DFT results

formula	space group	functional	ΔE_f [eV atom⁻¹]
Zr3Pt2Se10	C2/m	r²SCAN+D3(BJ)	-1.10